DFT results

According to DD-PBE0 on HSE06 geometries, Zr at the Ga position in GaAs (charge 0, spin 1/2, about D2 symmetry, nucleus: As with 4 Ga at 2.44 to 2.46 Å, 6.2 Å from the atom with the most spin, mean of 4 alike) has a quadrupole coupling eQVzz/h of ⁷⁵As of -4.58 MHz and a net spin on the atom (in its Voronoi cell) of 0.003 electrons.